Calculated properties

compound	system	theory	remark	result
bare RuAl(110)	ordered monolayer of the carboxylic acid C13H26O2 (R-COOH → RCOO* + ½ H2, R = dodecyl), 3.19 molecules per nm², 2 per cell	optB88-vdW on rev-vdW-DF2 geometries	not checked against measurements; r2SCAN+rVV10's magnetism here may be an artefact	per-molecule reaction energy ΔEr (from the uncoated surface and gaseous reactant, ΔEr < 0 favorable) -2.67 eV
reaction Ni(Me-amd)2* → Ni(CH3NC(CH3)NCH2)(Me-amd)* + H* on Ni/Si-terminated NiSi(111) precovered with 2.6 Si per nm²	1.54 nm² cell, Me-amd: N,N'-dimethylacetamidinate	optB88-vdW//rev-vdW-DF2	the same calculation in rev-vdW-DF2 missed its lab check on clean surfaces' barriers; the saddle has no imaginary mode on a rigid slab; DFT didn't follow the whole path; it binds differently on the clean surface	ΔEa,app (covered − clean), with gas-phase reference states 2.09 eV